First-principles data

## tetragonal LaFeC in P4/nmm, #129
HSE06 results
atomic volume: 17.2 A^3/atom

## triclinic Hg2InAlBr4 in P1, #1, on the lattice of Hg2InAlCl4
r2SCAN results
lowest zone-centre optic mode frequency (negative when imaginary): 13.36 cm^-1
relative permittivity εr (electronic contribution, averaged over directions): 5.820
isotropically averaged refractive index n(λ → ∞): 2.413

## CuPt4Al5 in P4/m
TPSS results
remark: doubtful: it includes the strain energy of another functional's geometry
formation energy from the elements: -0.80 eV per atom

## rhombohedral Sr2BiSbO6 in R-3, #148
SevenNet-l3i5 (machine-learned potential) results
elastic stiffness c44: 43.17 GPa
max. Γ phonon freq. (computed cell): 657.6 cm^-1
Voigt-Reuss-Hill Poisson ratio ν_VRH: 0.324
longitudinal wave velocity of the polycrystalline aggregate: 5.296 km s⁻¹
transverse elastic wave velocity in the polycrystal: 2.705 km s⁻¹
Debye temperature from elastic constants: 363.3 K

## orthorhombic TaW4Ru in Cmm2, #35
MACE-MPA-0 (machine-learned potential) results
lowest zone-centre optic mode frequency (negative when imaginary): 47.17 cm^-1

## orthorhombic Cu2MgTiS2Se2 in Fmm2, #42
r2SCAN results
formation energy from the elements: -0.98 eV per atom

## tetragonal ZrInGa2 in I-4m2, #119, on the lattice of ZrInAl2
PBEsol results
bulk resistivity at room temperature: 13.4 μΩ-cm

## tetragonal Mg6LaTi in P4/mmm, #123
PET-OMat-S (machine-learned potential) results
remark: not the ground state; without LO-TO splitting
top zone-centre optical mode: 271 cm^-1

## Sc2Ga in I4/mmm
MACE-MPA-0 (machine-learned potential) results
formation energy from the elements: -0.41 eV per atom

## trigonal NbMoSSe3 in P3m1, #156
LDA results
DOS near EF (about ±0.2 eV): 0.517 states/eV per atom

## tetragonal Hg3SeTe2 in I-4m2, #119
r2SCAN results
lattice parameter a: 4.566 Å
cell parameter along the c axis: 19.25 Å
density: 7.742 g/cc
mean NN distance: 2.772 Å
average distance from Hg to its 4 nearest neighbors: 2.792 Å

## orthorhombic ordered Mo0.5W0.5Si2 in Cmmm, #65, on the lattice of MoWGe4
optB86b-vdW results
DOS near EF (about ±0.2 eV): 0.135 states/eV per atom

## trigonal CdHgZnS3 in P3m1, #156
PBEsol results
elastic stiffness c13: 47.80 GPa
elastic stiffness c33: 115.4 GPa
elastic stiffness c44: 17.47 GPa
Voigt-Reuss-Hill Poisson ratio ν_VRH: 0.361
longitudinal wave velocity of the polycrystalline aggregate: 4.000 km s⁻¹
transverse elastic wave velocity in the polycrystal: 1.865 km s⁻¹

## orthorhombic K2Li2SnTe4 in C222, #21
PBEsol results
lowest zone-centre optic mode frequency (negative when imaginary): 32.34 cm^-1

## monoclinic InGeSn4Te6 in C2/m, #12
r2SCAN results
density: 6.384 g/cc
mean NN distance: 3.090 Å
lattice parameter a: 23.01 Å
lattice parameter b: 4.422 Å
cell parameter along the c axis: 7.738 Å
interaxial angle β in the conventional cell: 109.4 deg

## orthorhombic CsRbAgSb in Ama2, #40
r2SCAN results
remark: without LO-TO splitting
top zone-centre optical mode: 186 cm^-1